DFT results

r2SCAN meta-GGA gives monoclinic Pd-Pt-Bi compound Pd4Pt2Bi (space group C2/m) a ρλ along the worst axis of 13.1 ×10⁻¹⁶ Ω m².

HSE06 hybrid DFT gives monoclinic Ga4GeS7 (space group Pc) a calculated energy gap of 3.27 eV.

r2SCAN meta-GGA gives orthorhombic yttrium iron carbide YFe2C2 (space group Fddd) a minimum Fe–C interatomic distance of 1.88 Å and a minimum Y–C interatomic distance of 2.62 Å.

r2SCAN meta-GGA predicts that orthorhombic Y-Sc-Ga compound YSc2Ga (space group Cmcm) has a DOS at the Fermi level of 0.75 per eV per atom.

r2SCAN meta-GGA gives hexagonal Pd6GeSb2 (space group P-62m) a D(EF) with spin-orbit interaction of 0.47 per eV per atom.

r2SCAN meta-GGA gives pyrite-type platinum diantimonide (space group Pa-3) a principal EFG component Vzz at the Sb site of 5.97 ×10²¹ V/m², an EFG asymmetry parameter η at the Sb site of 0.00, an absolute value of the nuclear quadrupole coupling constant of antimony of 78.4 MHz and a highest ν_NQR(Sb) of 23.5 MHz.

r2SCAN+U gives monoclinic cerium thorium oxide Ce3Th2O9 (space group Cm) a V/N of 15.5 Å³/atom.

r2SCAN meta-GGA predicts that MoZn (space group P21/m) has a Re εr at 633 nm wavelength of 7.1 and an imaginary part of the dielectric function at 633 nm of 28.

r2SCAN+rVV10 predicts that Te2Br (space group Cm) has a mean Bader effective charge QB of Te of 0.25 e and a mean Bader effective charge QB of Br of -0.51 e.

r2SCAN+rVV10 gives rhombohedral potassium sodium cerium sulfide K3NaCe3S8 (space group R-3m) an E_f of -1.82 eV/atom.

r2SCAN+rVV10 shifted to the HSE06 gap gives trigonal Gd2GeI2 (space group P-3m1) a calculated excess of the optical onset over the energy gap of 0.29 eV, a threshold energy for direct absorption of 10 per micrometer of 0.87 eV, a direct contribution to the absorption coefficient at 589 nm of 22 per μm and an ideal solar conversion efficiency of a 0.5 micron thick PV cell without phonon-assisted absorption of 12.2 %.

r2SCAN meta-GGA gives Sc3Ag2Zn4 (space group C2/m) a spectral width of the hyperbolic regime of 0.00 eV and a mean interband ε″ (800–2500 nm) of 35.

r2SCAN+rVV10 predicts that ThPoS (space group Pnma) has a DOS effective mass md* of the conduction band of 1.2 m_0, an effective conduction band density of states (300 K) of 3.3e+19 per cm³, an energy of the next conduction band above the lowest one of 0.51 eV, a mh of 0.44 m_0, a hole DOS effective mass of 0.49 m_0 and a VB effective density of states at 300 K of 8.5e+18 per cm³.

r2SCAN meta-GGA gives Sr2Au9Bi (space group R-3m) an absolute value of the nuclear quadrupole coupling constant of bismuth of 663 MHz and a highest ν_NQR(Bi) of 110 MHz.

r2SCAN+rVV10 predicts that cubic francium potassium indium bromide Fr2KInBr6 (space group Fm-3m) has a number of electrons in occupied 3p states per K atom of 6.0, a normalized first moment of the occupied K 3p projected density of states about the VBM of -11.75 eV, a number of electrons in occupied 5s states per In atom of 0.9, a normalized first moment of the occupied In 5s projected density of states about the VBM of -5.60 eV, a number of electrons in occupied 5p states per In atom of 1.5 and a number of electrons in occupied 4p states per Br atom of 5.6.

r2SCAN+rVV10 gives TiSnO3 (space group I4/m) a minimum Ti–O interatomic distance of 1.79 Å and a minimum Sn–O interatomic distance of 2.11 Å.

r2SCAN meta-GGA predicts that trigonal CsY(SeO4)2 (space group P-3) has a calculated direct gap Eg^dir of 5.01 eV.

r2SCAN meta-GGA gives cubic calcium cadmium oxide CaCd3O4 (space group Pm-3m) an energy separation ΔE to the next valence band of 0.00 eV.

r2SCAN meta-GGA gives rhombohedral Ca-In compound Ca4In3 (space group R-3m) an Im ε_inter at ħω = 0.5 eV of 62, an Im ε_inter at ħω = 0.75 eV of 36, an Im ε_inter at ħω = 1 eV of 36, an Im ε_inter at ħω = 1.25 eV of 33, an Im ε_inter at ħω = 1.5 eV of 23 and an Im ε_inter at ħω = 2 eV of 15.

r2SCAN+rVV10 predicts that NiP2S6 (space group C2) has a CBM effective mass of 1.10 m_0.

r2SCAN meta-GGA gives tetragonal Sc-Zr-Cu compound ScZr2Cu2 (space group P4/mbm) a Re εr at 633 nm wavelength of -4.9 and an imaginary part of the dielectric function at 633 nm of 12.

r2SCAN meta-GGA gives trigonal Cm2CF2 (space group P-3m1) an E_f of -2.41 eV/atom.

r2SCAN+rVV10 gives monoclinic yttrium iodide Y2I3 (space group C2/m) a compression modulus of 16 GPa.

r2SCAN+rVV10 gives rhombohedral NpHAt2 (space group R3m) a splitting between the top valence band and the next same-spin band of 0.00 eV.

r2SCAN meta-GGA predicts that ScZrAl2 (space group P4/mmm) has an E_f of -0.47 eV/atom.

r2SCAN+rVV10 predicts that tetragonal calcium silver antimonide Ca2AgSb (space group P4/mmm) has an E_f of -0.73 eV/atom.

r2SCAN meta-GGA gives orthorhombic Mn-Ir compound Mn3Ir (space group Cmcm) a μ0M of 0.81 T and a spin polarization at the Fermi level of -39 %.

r2SCAN+rVV10 predicts that triclinic iridium ditelluride (space group P-1) has a single-crystal elastic constant C24 of -11.8 GPa, a single-crystal elastic constant C25 of -0.6 GPa, a single-crystal elastic constant C26 of -1.2 GPa, a single-crystal elastic constant C34 of -25.0 GPa, a single-crystal elastic constant C35 of -2.1 GPa and a single-crystal elastic constant C36 of -1.0 GPa.

r2SCAN meta-GGA gives orthorhombic Sc-Mg-Rh compound Sc6MgRh5 (space group Immm) a Re εr at 633 nm wavelength of -2.9 and an imaginary part of the dielectric function at 633 nm of 10.

r2SCAN shifted to the HSE06 gap predicts that rhombohedral thallium zirconium tungsten oxide Tl2ZrW3O12 (space group R-3m) has a refractive index at 589 nm (E ⊥ c) of 2.33 and a refractive index along the c axis at 589 nm of 2.38.

r2SCAN meta-GGA gives hexagonal tantalum nickel silicide Ta2Ni3Si (space group P63/mmc) an Im ε_inter at ħω = 3 eV of 17 and an Im ε_inter at ħω = 5 eV of 10.

r2SCAN meta-GGA predicts that tetragonal La2Pd3Ge4Si (space group P-4m2) has a number of electrons in occupied 4s states per Ge atom of 1.4, a mean energy of the filled germanium 4s states measured from the Fermi level of -8.81 eV, a number of electrons in occupied 4p states per Ge atom of 2.7, a mean energy of the filled germanium 4p states measured from the Fermi level of -3.38 eV, a number of electrons in occupied 3p states per Si atom of 2.6 and a mean energy of the filled silicon 3p states measured from the Fermi level of -4.23 eV.